DFT results

Compound	Case	Functional	Remark	IR intensity per cell with the field normal to the surface [km/mol]
SiO$_{2}$(101) (α-cristobalite, 4.9 NH$_{2}$/nm²)	band of the antisymmetric Si-C stretch of CH3 bonded to Si (mixed with the rock of CH3 bonded to Si; motion of the slab's own bonds; the lower in wavenumber of 2 such; one mode per cell) at the reacting site after the step N-H* + SiMe3(NMe2) → N-SiMe3* + HNMe2, 1.6 nm² per periodic cell	r2SCAN+rVV10	not checked against measurements; one of several forms of this termination; the product may have lower forms; less sure, as it couples to atoms that were held	0.5
bare p(2x2) Si(100) slab with buckled Si–Si dimers	band of the umbrella of CH3 bonded to Si (3 modes per cell) at the reacting site after the step SiMe3(NMe2) → SiMe3* + NMe2*, 1.2 nm² per periodic cell	PBEsol	not checked against measurements; the product may have lower forms	7.1